orthorhombic palladium platinum sulfide PdPtS4 in Fdd2; DFT-r2SCAN (remark: doubtful: the cell and its end members may not have kept one structure); energy relative to the composition-weighted average of PtS2 and PdS2 in their Pnnm forms 28.11 meV per atom